DFT results

- β-CSi, Si vacancy neighboring Se substituting for Si, minimum-energy geometry along the jump path: HSE06 (remark: not checked against measurements) defect relaxation volume in charge state +1 at E_F = E_VBM -5.9 Å^3, relaxation volume of the defect with charge +1, electron chemical potential at the CBM -6.3 Å^3